Simulation summary

Formula, Space group, Case, Functional, Remark, Result
CuFeSe2, P-42m, -, DFT-PBEsol, -, density of states within about 0.4 eV of the Fermi level 0.399 states/eV per atom; largest spin moment on one atom 2.780 μB
ordered SnS1.5Te0.5, No. 156, "neutral sulfur vacancy defect (site 3 of 3), supercell of 24 atoms", DFT (r2SCAN), -, density of states within about 0.4 eV of the Fermi level 0.241 states/eV per atom
TiMoC2 (titanium molybdenum carbide), No. 166, -, DFT-PBE, -, density of states within about 0.4 eV of the Fermi level 0.358 states/eV per atom
hexagonal tungsten carbide, No. 187, "chlorine incorporated on the carbon sublattice, substitution level 1/18", DFT-PBE, -, density of states within about 0.4 eV of the Fermi level 0.137 states/eV per atom
AgAl, Pm, "Ga substituting for Al (site 2 of 4), 1 in 16", DFT (r2SCAN), -, density of states within about 0.4 eV of the Fermi level 0.287 states/eV per atom
hafnium nitride, No. 71, -, DFT (r2SCAN), -, density of states within about 0.4 eV of the Fermi level 0.286 states/eV per atom
ordered Si0.5Ge0.25Sn0.25, No. 156, "neutral silicon-on-germanium antisite defect, supercell of 36 atoms", DFT (LDA), -, density of states within about 0.4 eV of the Fermi level 0.073 states/eV per atom
Si3P4, I-43d, "neutral P vacancy, 28-atom cell", PBE+D3, "doubtful: the average over energy may be far from the value at the Fermi level itself, and can even change the other way", density of states within about 0.4 eV of the Fermi level 0.301 states/eV per atom